Computed values

compound	space group	system	theory	remark	result
SrLaNaSSe2	Cmcm	-	PET-OMAD-S (machine-learned potential)	-	shear modulus (Hill average) 17.07 GPa; Young's modulus (Hill average) 44.70 GPa; Poisson's ratio (Hill average) 0.309; longitudinal speed of sound in a polycrystal 3.684 km/s; transverse speed of sound in a polycrystal 1.935 km/s; elastic Debye temperature 215.6 K
AlBP2	#8	-	LDA	-	energy of mixing from BP and AlP in the P63mc structure 259.4 meV/atom
HfSi6TaTi	#3	-	r²SCAN	-	density 7.189 g/cm³; mean distance to the nearest neighbour 2.579 Å; lattice constant a 4.791 Å; lattice constant b 6.646 Å; lattice constant c 4.805 Å; β of the conventional cell 119.6 °
Ba4Hf3O10	#139	-	HSE	without LO-TO splitting	top optical phonon 714 cm⁻¹
Ti2ZrVGe2	P-4m2	-1.5% biaxial strain in the (001) plane	SG4	-	volume 16.0 Å³ per atom
CGaTaTi	#164	-	GAM	-	volume 13.8 Å³ per atom
Ba3Br2H6Sr	#8	-	GGA-PBEsol	doubtful	mean electron mass 0.51 electron masses
AlCdY	#194	-	LAK	-	calculated band gap 0.00 eV
fergusonite yttrium orthoniobate	#15	-	GGA-PBEsol	-	lowest optical phonon at the zone centre (negative if imaginary) 134.1 cm⁻¹; mean lattice thermal conductivity at 300 K 5.078 W/(m K); mean lattice thermal conductivity at 300 K with a single isotope of each element 5.080 W/(m K)
AgAlMn2O4	#121	-	PBEsol+SOC	not the ground state	net moment 1.25 μB per atom
Ti3Sn	Cmcm	-	r²SCAN	-	electron-phonon coupling constant λ 0.473; electrons' mean free path at 300 K 2.383 nm
Cu4S6SiSn	#8	biaxially strained by -1.2% in the (001) plane	PET-OMat-S (machine-learned potential)	-	volume 18.8 Å³ per atom
Se4Tl3V	#217	biaxially strained by +1.5% in the (111) plane	r²SCAN	-	static permittivity 22.1
Ti2Ru3Al	P4/mmm	+3.6% biaxial strain in the (001) plane	r2SCAN+SOC	-	density of states within about 0.2 eV of the Fermi level 0.456 states/eV per atom; energy relative to the unstrained cell 49.17 meV/atom; mean in-plane stress, positive in tension 14.79 GPa
CuIr2Zn	#99	uniaxially strained by -1.5% along [100]	MACE-MPA-0 (machine-learned potential)	-	energy relative to the unstrained cell 2.995 meV/atom; uniaxial stress, positive in tension -4.757 GPa
AsO5Ta	#129	uniaxially strained by -2.4% along [110]	r²SCAN	-	volume 12.7 Å³ per atom